Simulation summary

We ran PBE on Be₄S₇Te [No. 216] (remark: doubtful) and found that its electronic DOS in a window of about ±0.4 eV centered on the Fermi energy is 0.528 states/eV per atom.

We ran optB88-vdW on Ge₂Sc₂Te₅ [No. 156] and found that its electronic DOS in a window of about ±0.4 eV centered on the Fermi energy is 0.241 states/eV per atom.

We ran r²SCAN on HfPtSi [No. 62] (constrained to the TiPtSi lattice) and found that its electronic DOS in a window of about ±0.4 eV centered on the Fermi energy is 0.172 states/eV per atom.

When Co₂FeMnNi₂Pt₂ [No. 123] (+2.4% equibiaxial strain in (001)) is calculated with PBE, the electronic DOS in a window of about ±0.4 eV centered on the Fermi energy is 0.997 states/eV per atom, the spin polarisation near the Fermi level is -29.13 %, the maximum local spin moment is 3.304 μ_B, the total energy per atom referenced to zero strain is 8.632 meV atom⁻¹ and the ⟨σ∥⟩ (tension positive) is 4.227 GPa.

When NbO₈TiV₂ [No. 65] is calculated with PBEsol, the electronic DOS in a window of about ±0.4 eV centered on the Fermi energy is 0.449 states/eV per atom, the spin polarisation near the Fermi level is 84.98 % and the maximum local spin moment is 1.294 μ_B.

We ran PBEsol on Se₈Ti₃Zr [No. 115] (+1% equibiaxial strain in (100)) and found that its electronic DOS in a window of about ±0.4 eV centered on the Fermi energy is 0.420 states/eV per atom, its total energy per atom referenced to zero strain is 1.513 meV atom⁻¹ and its ⟨σ∥⟩ (tension positive) is 1.186 GPa.

When In4Al2P3N3 [Cm] is calculated with r²SCAN, the electronic DOS in a window of about ±0.4 eV centered on the Fermi energy is 0.043 states/eV per atom.

We ran PBEsol on Ruddlesden–Popper O₇Sr₃V₂ (ε_[001] = -2%, uniaxial) and found that its electronic DOS in a window of about ±0.4 eV centered on the Fermi energy is 0.308 states/eV per atom, its total energy per atom referenced to zero strain is 4.131 meV atom⁻¹ and its stress along the uniaxial loading direction (positive for tension) is -4.960 GPa.

When IrNi₆PtSi₈ [No. 6] (-1.2% equibiaxial strain in (001)) is calculated with optB88-vdW, the electronic DOS in a window of about ±0.4 eV centered on the Fermi energy is 0.280 states/eV per atom.

When N₆Nb₃Ti₂V [No. 156] (+3% equibiaxial strain in (0001)) is calculated with PBEsol, the electronic DOS in a window of about ±0.4 eV centered on the Fermi energy is 0.564 states/eV per atom, the total energy per atom referenced to zero strain is 22.80 meV atom⁻¹ and the ⟨σ∥⟩ (tension positive) is 12.11 GPa.

When pyrite-type iridium oxide is calculated with PBE (remark: doubtful), the electronic DOS in a window of about ±0.4 eV centered on the Fermi energy is 0.637 states/eV per atom.

When ReSiTa [No. 46] (+1.5% equibiaxial strain in (100)) is calculated with PBEsol, the electronic DOS in a window of about ±0.4 eV centered on the Fermi energy is 0.490 states/eV per atom, the total energy per atom referenced to zero strain is 6.664 meV atom⁻¹ and the ⟨σ∥⟩ (tension positive) is 4.626 GPa.

We ran BLYP on HfZr2Ni3 [Amm2] (+3.6% uniaxial strain along [100]) and found that its electronic DOS in a window of about ±0.4 eV centered on the Fermi energy is 0.822 states/eV per atom.

We ran r2SCAN+rVV10 on S₁₀Sn₄W [No. 164] and found that its electronic DOS in a window of about ±0.4 eV centered on the Fermi energy is 0.158 states/eV per atom.

We ran r²SCAN on AuCuSn₂ [No. 156] (ε_[0001] = -2%, uniaxial) and found that its electronic DOS in a window of about ±0.4 eV centered on the Fermi energy is 0.314 states/eV per atom and its stress along the uniaxial loading direction (positive for tension) is -3.258 GPa.

We ran PBEsol on RhRu₅ [No. 25] (uniaxial strain ∥ [100]: +4.5%, transverse dimensions constant) and found that its electronic DOS in a window of about ±0.4 eV centered on the Fermi energy is 0.987 states/eV per atom.

We ran LAK on HfMo₃N₆Nb₂ [No. 156] and found that its electronic DOS in a window of about ±0.4 eV centered on the Fermi energy is 0.469 states/eV per atom.

We ran r²SCAN on Ge₃Sc₅ [No. 193] and found that its electronic DOS in a window of about ±0.4 eV centered on the Fermi energy is 0.564 states/eV per atom.

We ran PBE on PdPt₂Te₃ [No. 36] (-1% equibiaxial strain in (001)) and found that its electronic DOS in a window of about ±0.4 eV centered on the Fermi energy is 0.538 states/eV per atom and its ⟨σ∥⟩ (tension positive) is -1.602 GPa.

When CoNi₂Ru₂Si₁₀ [No. 160] (under an applied pressure of 8 GPa) is calculated with r²SCAN, the electronic DOS in a window of about ±0.4 eV centered on the Fermi energy is 0.292 states/eV per atom.

We ran PBE on Ta2WTiO8 [Pm] (on the lattice of V2WTiO8) and found that its electronic DOS in a window of about ±0.4 eV centered on the Fermi energy is 0.471 states/eV per atom.

We ran r2SCAN+rVV10 on Sn₂Te₈TiZr [No. 10] (+1.6% equibiaxial strain in (100)) and found that its electronic DOS in a window of about ±0.4 eV centered on the Fermi energy is 0.473 states/eV per atom.

When Fe₂W Laves phase is calculated with RPBE (remark: doubtful), the electronic DOS in a window of about ±0.4 eV centered on the Fermi energy is 1.109 states/eV per atom, the spin polarisation near the Fermi level is 8.71 % and the maximum local spin moment is 1.313 μ_B.

When ZrTi7N8 [P2/m] (+3.6% uniaxial strain along [001], other dimensions held) is calculated with PBEsol, the electronic DOS in a window of about ±0.4 eV centered on the Fermi energy is 0.416 states/eV per atom, the total energy per atom referenced to zero strain is 18.99 meV atom⁻¹ and the stress along the uniaxial loading direction (positive for tension) is 17.34 GPa.

We ran GFN1-xTB (tight binding) on Mo₃ReS₈ [No. 44] (under an applied pressure of 1 GPa) (remark: doubtful: it relaxed to a cell whose proportions differ from the given one's by over 8%) and found that its electronic DOS in a window of about ±0.4 eV centered on the Fermi energy is 0.228 states/eV per atom.

When Mo3O [P-31c] is calculated with MS2, the electronic DOS in a window of about ±0.4 eV centered on the Fermi energy is 0.772 states/eV per atom.

When Co₄NiSi₁₀ [No. 71] (under an applied pressure of 2 GPa) is calculated with LDA, the electronic DOS in a window of about ±0.4 eV centered on the Fermi energy is 0.281 states/eV per atom.

We ran PBE on Al₈Ir₂NiRh [No. 21] and found that its electronic DOS in a window of about ±0.4 eV centered on the Fermi energy is 0.435 states/eV per atom.

When Ge₇Sn₅ [No. 143] (under +1.2% shear between [0001] and [11-20]) is calculated with PBE, the electronic DOS in a window of about ±0.4 eV centered on the Fermi energy is 0.122 states/eV per atom, the total energy per atom referenced to zero strain is 0.327 meV atom⁻¹ and the stress in shear is 0.305 GPa.

We ran r²SCAN on γ′-CFe₄ [No. 221] (ferromagnetic) and found that its electronic DOS in a window of about ±0.4 eV centered on the Fermi energy is 0.731 states/eV per atom, its spin polarisation near the Fermi level is -57.50 % and its maximum local spin moment is 3.134 μ_B.

We ran LDA on CNbSiSn [No. 156] and found that its electronic DOS in a window of about ±0.4 eV centered on the Fermi energy is 0.592 states/eV per atom.

We ran PBE+D3(BJ) on SbB7N8 [Cm] (+1.5% uniaxial strain along [010], other dimensions held) (remark: doubtful: the k-mesh, or the interpolation on it, may be too coarse) and found that its electronic DOS in a window of about ±0.4 eV centered on the Fermi energy is 0.043 states/eV per atom, its total energy per atom referenced to zero strain is 2.639 meV atom⁻¹ and its stress along the uniaxial loading direction (positive for tension) is 4.229 GPa.